Crystal, System, Functional, Remark, Result
"Si(NH2)2(OH)-NHSiH3 + H3PO4 reaction in water (Si–N bond breaking, silicon nitride cluster model)", "3 further explicit waters, etchant at 1 mol/L, associative path", LC-ωPBE-D3(BJ)/SMD//B3LYP-D4, this method missed its lab check, "relative Gibbs energy of TS2 (2 H transfers, 25 °C, separated reactants = 0) -36.2 kJ/mol; relative free energy at 25 °C of the adduct formed as the second intermediate, with the sum of the isolated reactants set to zero -65.4 kJ/mol; G(TS3, Si-O forming) − G(separated reactants) at 25 °C -26.5 kJ/mol"
"SiGe etching by aqueous OH⁻ plus N(CH3)4⁺ (cluster Ge(SiH3)2(OH)-SiH3, Ge-Si bond broken)", "3 further explicit waters, etchant at 1 mol/L, its parts already together, associative path", r2SCAN-D4/SMD//B3LYP-D4, "this method missed its lab check; no saddle was found, so a constrained structure stands in for it", Gibbs energy of the Ge–Si cleavage transition state (TS2) at 25 °C measured from the reactants at infinite separation 87.7 kJ/mol
"two-HF cleavage of the B-O bond of the BSG cluster B(OH)F-OSi(OH)3, aqueous phase", "3 further explicit waters, etchant at 1 mol/L, its parts already together, associative path", ωB97M-V/C-PCM//B3LYP-D4, "this method missed its lab check; no saddle was found, so a constrained structure stands in for it", "ΔG_TS2 (B-O breaking + 3 H transfers, T = 25 °C, relative to the free reactants) 35.8 kJ/mol"
OH⁻-mediated Ge–Si bond scission in the SiGe model cluster GeH(SiH3)F-SiH3 in water, "3 further explicit waters, etchant at 1 mol/L, associative path", ωB97M-V/C-PCM//B3LYP-D4, this method missed its lab check, Gibbs energy of the Ge–Si cleavage transition state (TS2) at 25 °C measured from the reactants at infinite separation 91.0 kJ/mol
"breaking of the In-P bond in a cluster model of InP, InCl2(H2O)-PH2, on reaction with HF in the aqueous phase", "3 further explicit waters, etchant at 1 mol/L, a path on which the metal first binds the new group", PBE0-D3(BJ)/SMD//B3LYP-D4, "this method missed its lab check; no saddle was found, so a constrained structure stands in for it; includes the metal's uptake of water; the metal may hold too few waters", free energy of the second transition state (formation of the In–F bond) relative to the isolated reactants at 25 °C 56.2 kJ/mol
aqueous-phase Si–Sb bond cleavage of Si(OH)3–SbH2 by the OH⁻ anion (cluster model of Si doped with Sb), "3 further explicit waters, etchant at 1 mol/L, associative path", ωB97M-V/SMD//B3LYP-D4, "this method missed its lab check; in ωB97M-V/SMD it lies below a neighboring minimum, so is no barrier from that side", Gibbs energy of the Si–Sb cleavage transition state (TS2) at 25 °C measured from the reactants at infinite separation -6.1 kJ/mol
"Ge(GeH3)2(OH)-GeH3/H2O etch reaction (germanium cluster model, Ge-Ge bond breaking, H3PO4-assisted, aqueous)", "3 further explicit waters, etchant at 1 mol/L, direct path with no adduct", r2SCAN-D4/SMD//B3LYP-D4, "this method missed its lab check; in ωB97M-V/SMD it lies below a neighboring minimum, so is no barrier from that side", "relative Gibbs energy of TS2 (3 H transfers, 25 °C, separated reactants = 0) 124.6 kJ/mol"
"Si nitride Si-N bond cleavage by OH⁻ (Si(NH2)3-NH2 cluster, aqueous phase)", "4 further explicit waters, etchant at 1 mol/L, associative path", ωB97M-V/SMD//B3LYP-D4, "this method missed its lab check; in ωB97M-V/SMD it lies below a neighboring minimum, so is no barrier from that side", "TS2 free energy referenced to the free reactants (H-transfer step, T = 25 °C) 38.1 kJ/mol"
the aqueous cleavage of the Al-As bond of Al(OH)2(H2O)-AsH2 (a cluster model of AlAs) by water, "3 further explicit waters, in pure water, hydrolysis", PBE0-D3(BJ)/SMD//B3LYP-D4, "this method missed its lab check; in ωB97M-V/SMD it lies below a neighboring minimum, so is no barrier from that side; includes the metal's uptake of water; the metal may hold too few waters", "TS2 free energy referenced to the free reactants (H-transfer step, T = 25 °C) 0.2 kJ/mol"
the aqueous cleavage of the Ga-P bond of GaCl2(H2O)-PH2 (a cluster model of GaP) by HCl, "3 further explicit waters, etchant at 1 mol/L, its parts already together, a path on which the metal first binds the new group", LC-ωPBE-D3(BJ)/SMD//B3LYP-D4, this method missed its lab check; the vibrations don't confirm a saddle; includes the metal's uptake of water; the metal may hold too few waters, free energy of the second transition state (formation of the Ga–Cl bond) relative to the isolated reactants at 25 °C 3.5 kJ/mol
aqueous reaction of the F⁻ ion with BF2-OSi(OH)3 (a cluster representing borosilicate glass) that breaks the B-O bond, "3 further explicit waters, etchant at 1 mol/L, associative path", PBE0-D3(BJ)/SMD//B3LYP-D4, this method missed its lab check; the vibrations don't confirm a saddle, "Gibbs energy of the second transition state relative to the separated reactants (B-F forms, B-O breaks and H transfer, 25 °C) 19.0 kJ/mol"
Si-Si bond scission of the silicon model cluster SiH3-SiH3 by F⁻ in water, "1 further explicit water, etchant at 1 mol/L, associative path", PBE0-D3(BJ)/SMD//B3LYP-D4, "this method missed its lab check; no saddle was found, so a constrained structure stands in for it; in ωB97M-V/SMD it lies below a neighboring minimum, so is no barrier from that side; with so few waters the separated reactants lie too high, so the etchant seems too reactive", Gibbs free energy of TS2 (Si–Si bond cleavage) relative to the separated reactants at 25 °C 49.1 kJ/mol
Si–Si bond cleavage in the SiGe cluster model Si(OH)3-Si(SiH3)(GeH3)2 by OH⁻ in aqueous solution, "3 further explicit waters, etchant at 1 mol/L, associative path", ωB97M-V/C-PCM//B3LYP-D4, "this method missed its lab check; in ωB97M-V/SMD it lies below a neighboring minimum, so is no barrier from that side", Gibbs free energy of TS2 (Si–Si bond cleavage) relative to the separated reactants at 25 °C -5.0 kJ/mol
aqueous cleavage of the Si-N bond of Si(OSiH3)(NH2)2-NHSiH3 (a cluster model of silicon oxynitride) by HO2⁻ (keeping its O-O bond), "3 further explicit waters, etchant at 1 mol/L, associative path", ωB97M-V/C-PCM//B3LYP-D4, "this method missed its lab check; in ωB97M-V/SMD it lies below a neighboring minimum, so is no barrier from that side", "TS2 free energy referenced to the free reactants (H-transfer step, T = 25 °C) 44.2 kJ/mol"
aqueous oxidation of the Si-Si bond of Si(OH)3-SiH2BH3⁻ (a cluster model of boron-doped silicon) by peracetic acid, "3 further explicit waters, etchant at 1 mol/L, multistep oxidation", ωB97M-V/C-PCM//B3LYP-D4, "this method missed its lab check; in ωB97M-V/SMD it lies below a neighboring minimum, so is no barrier from that side", "TS2 free energy referenced to the free reactants (H-transfer step, T = 25 °C) 84.3 kJ/mol"
aqueous reaction Si(OH)F2-OH + HF (Si-O bond cleavage), "3 further explicit waters, etchant at 1 mol/L, associative path", ωB97M-V/SMD//B3LYP-D4, "this method missed its lab check; in ωB97M-V/SMD it lies below a neighboring minimum, so is no barrier from that side", "TS2 free energy referenced to the free reactants (H-transfer step, T = 25 °C) 10.4 kJ/mol"
the aqueous cleavage of the Si-O bond of SiH(CH3)2-OSiH3 (a cluster model of a silylated oxide or low-k film) by water (helped by H3PO4), "3 further explicit waters, etchant at 1 mol/L, associative path", LC-ωPBE-D3(BJ)/SMD//B3LYP-D4, "this method missed its lab check; in ωB97M-V/SMD it lies below a neighboring minimum, so is no barrier from that side", Gibbs free energy of TS2 (Si–O bond cleavage with H transfer) relative to the separated reactants at 25 °C 90.6 kJ/mol
aqueous cleavage of the Si-Cl bond of Si(SiH3)3-Cl (a cluster model of silicon after a halogen's etch) by HO2⁻ (keeping its O-O bond), "3 further explicit waters, etchant at 1 mol/L, associative path", ωB97M-V/SMD//B3LYP-D4, "this method missed its lab check; no saddle was found, so a constrained structure stands in for it; in ωB97M-V/SMD it lies below a neighboring minimum, so is no barrier from that side", Gibbs energy of the Si–Cl cleavage transition state (TS2) at 25 °C measured from the reactants at infinite separation -61.0 kJ/mol
"Ge–O bond scission in Ge(OH)3-OGe(OH)3, a molecular model of GeO2, via acidic hydrolysis with H3O⁺ in water", "2 further explicit waters, etchant at 1 mol/L, associative path", PBE0-D3(BJ)/SMD//B3LYP-D4, "this method missed its lab check; in ωB97M-V/SMD it lies below a neighboring minimum, so is no barrier from that side; probably too high, as the hydronium must stay beside the bond", "TS2 free energy referenced to the free reactants (H-transfer step, T = 25 °C) 42.4 kJ/mol; Gibbs free energy of TS3 (Ge-O bond cleavage and H transfer) relative to the separated reactants at 25 °C 39.4 kJ/mol"
the aqueous cleavage of the Si-Si bond of Si(OH)3-SiH(SiH3)2 (a cluster model of silicon) by OH⁻, "3 further explicit waters, etchant at 1 mol/L, associative path", PBE0-D3(BJ)/SMD//B3LYP-D4, "this method missed its lab check; in ωB97M-V/SMD it lies below a neighboring minimum, so is no barrier from that side", Gibbs free energy of TS2 (Si–Si bond cleavage) relative to the separated reactants at 25 °C 13.1 kJ/mol
the aqueous cleavage of the Ge-O bond of Ge(OH)3-OGe(OH)3 (a cluster model of GeO2) by HF, "1 further explicit water, etchant at 1 mol/L, associative path", ωB97M-V/SMD//B3LYP-D4, "this method missed its lab check; in ωB97M-V/SMD it lies below a neighboring minimum, so is no barrier from that side", "TS2 free energy referenced to the free reactants (H-transfer step, T = 25 °C) 16.7 kJ/mol"
"aqueous cleavage of the Si-Si bond of Si(OH)2-Si on an edge of a ten-atom cage cut from silicon and capped with H, as on a (100) face (a cluster model of silicon) by acid hydrolysis with H3O⁺", "3 further explicit waters, etchant at 1 mol/L, direct path with no adduct", LC-ωPBE-D3(BJ)/SMD//B3LYP-D4, "this method missed its lab check; in ωB97M-V/SMD it lies below a neighboring minimum, so is no barrier from that side; probably too high, as the hydronium must stay beside the bond", "relative Gibbs energy of TS2 (2 H transfers, 25 °C, separated reactants = 0) 125.3 kJ/mol"
the aqueous cleavage of the Si-N bond of Si(NH2)2(OH)-NHSiH3 (a cluster model of silicon nitride) by HF, "2 further explicit waters, etchant at 1 mol/L, associative path", ωB97M-V/C-PCM//B3LYP-D4, "this method missed its lab check; in ωB97M-V/SMD it lies below a neighboring minimum, so is no barrier from that side", "TS2 free energy referenced to the free reactants (H-transfer step, T = 25 °C) 0.0 kJ/mol; Gibbs free energy of TS3 (H transfer) relative to the separated reactants at 25 °C -4.3 kJ/mol; G(TS5) − G(separated reactants) for H transfer at 25 °C -3.5 kJ/mol"
Si–N bond cleavage in Si(NH2)3-NH2 (a silicon nitride cluster model) by HF2⁻ with NH4⁺ in aqueous solution, "3 further explicit waters, etchant at 1 mol/L, its parts already together, associative path", ωB97M-V/SMD//B3LYP-D4, this method missed its lab check, "TS2 free energy referenced to the free reactants (H-transfer step, T = 25 °C) -21.9 kJ/mol; relative free energy ΔG of the adduct INT3 at 25 °C with the separated reactants as reference -35.7 kJ/mol"
the aqueous cleavage of the Si-N bond of Si(NH2)3-N(SiH3)2 (a cluster model of silicon nitride) by water (helped by H2SO4), "3 further explicit waters, etchant at 1 mol/L, its parts already together, associative path", PBE0-D3(BJ)/SMD//B3LYP-D4, "this method missed its lab check; in ωB97M-V/SMD it lies below a neighboring minimum, so is no barrier from that side", "TS2 free energy referenced to the free reactants (H-transfer step, T = 25 °C) -52.9 kJ/mol"
"Si–Ge bond scission in SiH2(OH)-GeH3, a molecular model of SiGe, via acidic hydrolysis with H3O⁺ in water", "3 further explicit waters, etchant at 1 mol/L, direct path with no adduct", LC-ωPBE-D3(BJ)/SMD//B3LYP-D4, "this method missed its lab check; in ωB97M-V/SMD it lies below a neighboring minimum, so is no barrier from that side; probably too high, as the hydronium must stay beside the bond", "relative Gibbs energy of TS2 (2 H transfers, 25 °C, separated reactants = 0) 122.3 kJ/mol"
OH⁻-mediated Al–P bond scission in the AlP model cluster Al(OH)2(H2O)-PH2 in water, "3 further explicit waters, etchant at 1 mol/L, hydrolysis", ωB97M-V/C-PCM//B3LYP-D4, "this method missed its lab check; in ωB97M-V/SMD it lies below a neighboring minimum, so is no barrier from that side; includes the metal's uptake of water; the metal may hold too few waters", "TS2 free energy referenced to the free reactants (H-transfer step, T = 25 °C) -81.1 kJ/mol"
Si–N bond cleavage in Si(NHSiH3)(NH2)2-NH2 (a silicon nitride cluster model) by OH⁻ with N(CH3)4⁺ in aqueous solution, "3 further explicit waters, etchant at 1 mol/L, its parts already together, associative path", ωB97M-V/SMD//B3LYP-D4, "this method missed its lab check; in ωB97M-V/SMD it lies below a neighboring minimum, so is no barrier from that side", "TS2 free energy referenced to the free reactants (H-transfer step, T = 25 °C) 33.4 kJ/mol; Gibbs free energy change from the isolated reactants to transition state 3 (silicon–nitrogen bond scission) at 25 °C 16.0 kJ/mol"
"hydrolytic cleavage of the Si-O linkage of Si(C6H5)(OH)2-OSiH3 by water, assisted by H3PO4(aq) (cluster model, low-k film or silane monolayer)", "3 further explicit waters, etchant at 1 mol/L, associative path", ωB97M-V/C-PCM//B3LYP-D4, "this method missed its lab check; in ωB97M-V/SMD it lies below a neighboring minimum, so is no barrier from that side", "relative Gibbs energy of TS2 (2 H transfers, 25 °C, separated reactants = 0) 91.0 kJ/mol; Gibbs free energy of TS3 (Si-O bond cleavage and H transfer) relative to the separated reactants at 25 °C 89.3 kJ/mol"
"cleavage of the Si(OH)-Si back bond (the Si-Si bond) by aqueous HF2⁻ and NH4⁺ at a corner of a ten-atom Si cluster capped with H, representing a Si(111) face", "3 further explicit waters, etchant at 1 mol/L, its parts already together, associative path", LC-ωPBE-D3(BJ)/SMD//B3LYP-D4, "this method missed its lab check; no saddle was found, so a constrained structure stands in for it", free energy of the second transition state (Si–Si bond breaking with hydrogen transfer) with respect to the isolated reactants at 25 °C 90.2 kJ/mol
aqueous cleavage of the Si-O bond of Si(OH)2-O in the ring Si(OH)2O(SiH2O)4 (a cluster model of SiO2) by HF with H3PO4, "3 further explicit waters, etchant at 1 mol/L, its parts already together, associative path", ωB97M-V/C-PCM//B3LYP-D4, "this method missed its lab check; in ωB97M-V/SMD it lies below a neighboring minimum, so is no barrier from that side", "TS2 free energy referenced to the free reactants (H-transfer step, T = 25 °C) 26.6 kJ/mol"
"Si nitride Si-N bond cleavage by HF2⁻ (SiF3-NHSiF3 cluster, aqueous phase)", "3 further explicit waters, etchant at 1 mol/L, associative path", ωB97M-V/SMD//B3LYP-D4, "this method missed its lab check; in ωB97M-V/SMD it lies below a neighboring minimum, so is no barrier from that side", "relative Gibbs energy of TS2 (2 H transfers, 25 °C, separated reactants = 0) -21.3 kJ/mol"